compound; space group; case; functional; remark; result
(112̄0)-oriented hexagonal RuCo₃ surface; P6̄m2, no. 187; thickness t = 7.7 Å; optPBE-vdW; -; "DOS within ~0.2 eV of EF 1.299 states/eV per atom; spin polarisation near the Fermi level -28.59 %; largest atomic spin magnetic moment 1.825 Bohr magnetons"
Pt2ZnGa2; P-3m1; -; PET-MAD-S 1.6 (machine-learned potential); -; K0 146 GPa
orthorhombic tungsten hemicarbide; -; Cr replacing W (Cr_W), site fraction 1/16; DFT (r2SCAN); -; substitution energy E_sub 0.25 eV
(010)-oriented monoclinic Sc₂V₂O₇ surface; C2/m, no. 12; thickness t = 13.3 Å; hybrid DFT (HSE06); doubtful: the cells may differ in a second way, such as a distortion that only some of them made, so their differences needn't come from the stated change; theoretical band-gap energy 2.06 eV
hexagonal Hf₆GaSb₂; P6̄2m, no. 189; -; r2SCAN+rVV10; -; DOS within ~0.4 eV of EF 0.344 states/eV per atom
CoPt3Ni2; Cmmm; (010) surface, 17.0 Å film; DFT (r2SCAN); -; WF 5.21 eV
Cd5S4Se; I-4; -; DFT-LDA; doubtful: it includes the strain energy of another functional's geometry; ΔHf -0.63 eV per atom
orthorhombic RuAgO₃; Pmmm, no. 47; neutral missing Ru atom (v_Ru), 30-atom supercell, referenced to the pure elements; DFT-LDA; doubtful: it includes the strain energy of another functional's geometry; defect formation energy 4.18 eV
monoclinic In₂Ga₃BAs₆; Pm, no. 6; -; SCAN+rVV10; -; "threshold energy for strong absorption (10 per micrometer) 1.785 eV; optical reflectivity at a wavelength of 589 nm 39.60 %; real refractive index (589 nm) 4.169; imaginary refractive index (589 nm) 0.944; real refractive index (193 nm) 1.317; imaginary refractive index (193 nm) 2.593"
hexagonal delafossite ScCuO₂; -; Re replacing Sc (Re_Sc), 12.5% Re substitution; DFT (r2SCAN); -; "total spin moment ms of the cell 2.002 Bohr magnetons; largest atomic spin magnetic moment 1.793 Bohr magnetons"
CsCaBr3; Cmcm; -; DFT (r2SCAN); -; theoretical band-gap energy 4.95 eV
wolframite-type GaTaO4; P2/c; (001) surface, 7.4 Å film; hybrid DFT (HSE06); -; "mean distance to the closest neighbouring atom 1.891 Å; slab thickness between the outermost nuclei 6.597 Å; shortest interatomic distance 1.820 Å"